First-principles data

[r2SCAN meta-GGA] kesterite Cu₂ZnGeTe₄: complexity factor with 10²⁰ holes per cm³ at 600 K = 1.7